Calculated properties

thallium oxychloride (R-3m, no. 166) was studied in an optimally tuned hybrid (PBE-based, with a spin-orbit correction), where its offset of the lowest direct gap above the band gap, calculated with the optimally tuned hybrid equals 0.08 eV.

Within an optimally tuned hybrid (PBE-based, with a spin-orbit correction), lithium tin sulfide (Li2SnS3) (Imm2, no. 44) is found to have an offset of the lowest direct gap above the band gap, calculated with the optimally tuned hybrid of 0.05 eV.

Within an optimally tuned hybrid (PBE-based, with a spin-orbit correction), (NH4)2Zn2P6O18·8H2O (P-1) is found to have an offset of the lowest direct gap above the band gap, calculated with the optimally tuned hybrid of 0.06 eV.

gallium aluminum antimonide (GaAlSb2) (P-4m2, no. 115) was studied in an optimally tuned hybrid (PBE-based, with a spin-orbit correction), where its offset of the lowest direct gap above the band gap, calculated with the optimally tuned hybrid equals 0.16 eV.

Within an optimally tuned hybrid (PBE-based, with a spin-orbit correction), GaAlS3 (R-3m) is found to have an offset of the lowest direct gap above the band gap, calculated with the optimally tuned hybrid of 0.25 eV.

Within an optimally tuned hybrid (PBE-based, with a spin-orbit correction), defect chalcopyrite CdAl2Te4 is found to have an offset of the lowest direct gap above the band gap, calculated with the optimally tuned hybrid of 0.22 eV.

Within an optimally tuned hybrid (PBE-based, with a spin-orbit correction), Cu2B3N3I2 (P321) is found to have an offset of the lowest direct gap above the band gap, calculated with the optimally tuned hybrid of 0.01 eV.

Within an optimally tuned hybrid (PBE-based, with a spin-orbit correction), CsBr2F (P-6m2, no. 187) is found to have an offset of the lowest direct gap above the band gap, calculated with the optimally tuned hybrid of 0.00 eV.

Within an optimally tuned hybrid (PBE-based, with a spin-orbit correction), CdI2-type germanium diiodide (P-3m1, no. 164) is found to have an offset of the lowest direct gap above the band gap, calculated with the optimally tuned hybrid of 0.00 eV.

Na3MoO4Br (P4/nmm, no. 129) was studied in an optimally tuned hybrid (PBE-based, with a spin-orbit correction), where its offset of the lowest direct gap above the band gap, calculated with the optimally tuned hybrid equals 0.22 eV.

Within an optimally tuned hybrid (PBE-based), Be(NH2)2 (I-42d, no. 122) is found to have an offset of the lowest direct gap above the band gap, calculated with the optimally tuned hybrid of 0.00 eV, a tuned short-range Fock exchange fraction α of 39.5 % and a spread Ω of the Wannier function used in the optimal tuning of 1.35 Å².

K2NiF4-type barium orthostannate was studied in an optimally tuned hybrid (PBE-based, with a spin-orbit correction), where its offset of the lowest direct gap above the band gap, calculated with the optimally tuned hybrid equals 0.32 eV.

Na2MoO4 (Fddd) was studied in an optimally tuned hybrid (PBE-based, with a spin-orbit correction), where its offset of the lowest direct gap above the band gap, calculated with the optimally tuned hybrid equals 0.03 eV.

lead(II) iodide (P-3m1, no. 164) was studied in an optimally tuned hybrid (PBE-based, with a spin-orbit correction), where its offset of the lowest direct gap above the band gap, calculated with the optimally tuned hybrid equals 0.00 eV.

LaPoI (P2_1/c, no. 14) was studied in an optimally tuned hybrid (PBE-based, with a spin-orbit correction), where its offset of the lowest direct gap above the band gap, calculated with the optimally tuned hybrid equals 0.10 eV.

Within an optimally tuned hybrid (PBE-based, with a spin-orbit correction), Pb(AsF6)F3 (C2/c, no. 15) is found to have an offset of the lowest direct gap above the band gap, calculated with the optimally tuned hybrid of 0.03 eV.

V2O3(SeO4)2 (C2/c, no. 15) was studied in an optimally tuned hybrid (PBE-based, with a spin-orbit correction), where its offset of the lowest direct gap above the band gap, calculated with the optimally tuned hybrid equals 0.00 eV.

InHf2SbO8 (C2/m) was studied in an optimally tuned hybrid (PBE-based, with a spin-orbit correction), where its offset of the lowest direct gap above the band gap, calculated with the optimally tuned hybrid equals 0.00 eV.

Within an optimally tuned hybrid (PBE-based, with a spin-orbit correction), lead aluminum fluoride (PbAlF5) (P2/c, no. 13) is found to have an offset of the lowest direct gap above the band gap, calculated with the optimally tuned hybrid of 0.09 eV.

orthorhombic LaGaO3 (Pnma) was studied in an optimally tuned hybrid (PBE-based, with a spin-orbit correction), where its offset of the lowest direct gap above the band gap, calculated with the optimally tuned hybrid equals 0.08 eV.

Within an optimally tuned hybrid (PBE-based, with a spin-orbit correction), Ruddlesden–Popper NaYTiO4 (P-42_1m, no. 113) is found to have an offset of the lowest direct gap above the band gap, calculated with the optimally tuned hybrid of 0.00 eV.

SrCa4O5 (R-3m) was studied in an optimally tuned hybrid (PBE-based, with a spin-orbit correction), where its offset of the lowest direct gap above the band gap, calculated with the optimally tuned hybrid equals 0.36 eV.